Cr$_2$O$_4$Si (Fddd)
functional: r²SCAN+U
magnetisation: 0.00 T

HfV$_2$ (I4$_1$/amd)
functional: DFT (r2SCAN)
energy of formation: 0.03 eV per atom

NaFeGe (Pmmn)
functional: DFT (r2SCAN)
largest atomic moment: 2.84 μB
magnetisation: 0.00 T
size of the spin polarisation at Fermi level: 0.00 %
lead of parallel spins over the best other order: -167 meV per magnetic atom

inverse spinel CuFe$_2$O$_4$ (Imma)
functional: r²SCAN+U
bulk modulus: 183 GPa

CoO (Fm$\bar{3}$m)
functional: r²SCAN linear response
magnon bandwidth by linear response: 92 meV
mean-field Néel temperature by linear response: 422 K

Al$_3$Co$_2$Pd$_3$Zn (I4mm)
functional: DFT (r2SCAN)
remark: the magnetic order is undecided
net moment: 0.38 μB per atom

ClI$_2$Sb (P$\bar{1}$), start: r²SCAN, carriers: both
functional: G0W0 from r²SCAN, with spin-orbit coupling where it matters, at 300 K
density-of-states mass of the electrons by G0W0: 1.54 mₑ
density-of-states mass of the holes by G0W0: 2.85 mₑ

Cu$_3$Na$_3$O$_4$ (C2/m)
functional: r²SCAN+U
volume: 11.9 Å³ per atom

AlNaTe$_2$ (P3$_1$21)
functional: DFT (r2SCAN)
net moment: 0.00 μB per atom

TiW4SiB2 (I4/mcm), (114) surface
functional: DFT (r2SCAN)
surface energy: 3.29 J/m²

Fe$_3$La$_4$Ru (R$\bar{3}$m)
functional: DFT (r2SCAN)
energy of formation: 0.06 eV per atom

Mn$_2$Ni$_3$Si$_3$ (P2$_1$/m)
functional: DFT (r2SCAN)
volume: 12.0 Å³ per atom